Simulation summary

Within DFT (PBEsol), Mn substituted for Si at the (011) twin boundary in TiSi2 (C54 structure) (0.88 solute atoms per nm², with a the shortest axis and c the longest) (remark: not checked against measurements) is found to have an E_seg at the most stable site vs. the same site type in bulk TiSi2 (negative if bound) of -0.53 eV.